DFT results

| Crystal | Space group | Functional | Remark | E_form [eV atom⁻¹] | observed |
|---|---|---|---|---|---|
| Pt3TeSe5 | P3m1 | rev-vdW-DF2 | - | -0.3 | - |
| monoclinic IrTi3Si4 | Pm | vdW-DF | doubtful: it includes the strain energy of another functional's geometry | -0.5 | - |
| rhombohedral Ti4CN3 | R-3m | LDA | doubtful: it includes the strain energy of another functional's geometry | -1.9 | - |
| trigonal GaAl3In4P8 | P3m1 | RPBE | doubtful: it includes the strain energy of another functional's geometry | -0.4 | - |
| AsI3 | R-3 | MACE-MPA-0+D3(BJ) (machine-learned potential) | - | -0.6 | formation enthalpy -13.7 kcal/mol (298 K) |
| orthorhombic ordered Ta0.5Nb0.5P | Imm2 | PBEsol | doubtful: it includes the strain energy of another functional's geometry | -1.1 | - |
| monoclinic Nb2ScYO8 | P2 | SevenNet-0 (machine-learned potential) | - | -3.1 | - |
| monoclinic ordered Sc0.75In0.25N | C2/m | r2SCAN | doubtful: it includes the strain energy of another functional's geometry | -1.6 | - |
| trigonal ordered In0.5Ga0.5Se | P-3m1 | r2SCAN+D3(BJ) | doubtful: it includes the strain energy of another functional's geometry | -0.6 | - |
| Sr3P4 | Fdd2 | r2SCAN | - | -1.1 | - |
| monoclinic GeCSi10 | Cm | SCAN | doubtful: it includes the strain energy of another functional's geometry | 0.2 | - |
| monoclinic AlGa2In3N6 | Cm | PBEsol+D3(BJ) | doubtful: it includes the strain energy of another functional's geometry | -0.5 | - |
| tetragonal SnTiBa2O6 | P4mm | r2SCAN | doubtful: it includes the strain energy of another functional's geometry | -2.9 | - |
| GaAl2PAs2 | Cm | PET-OMAD-S (machine-learned potential) | - | -0.4 | - |
| monoclinic PtNiCo4Fe6 | C2/m | PBE | - | 0.0 | - |
| Cu3VSe3S | R3m | PBEsol | - | -0.5 | - |